First-principles data

r2SCAN+rVV10 gives TiVMo2Se4Te4 (space group P3m1, no. 156) (superlattice period 1 + 1) a formation energy of -0.63 eV per atom.
OFR2 predicts that CsKGa2Pb2 (space group P4mm, no. 99) (remark: doubtful: it includes the strain energy of another functional's geometry) has a formation energy of -0.17 eV per atom.